Calculated properties

Task: estimate the DFT-r2SCAN result for substitutional Ti on the Si site at the interstitial-type Frank partial dislocation in Si (Fd3̄m, cubic) (Burgers vector 1/3⟨111⟩, line along ⟨110⟩, fault plane (111), core structure: 5/7 ring, with every atom fourfold, one defect per 15.4 Å of line) (remark: this method missed its lab check).
Answer: defect–dislocation interaction energy at defect charge q = 0, with attraction counted as positive 1.85 eV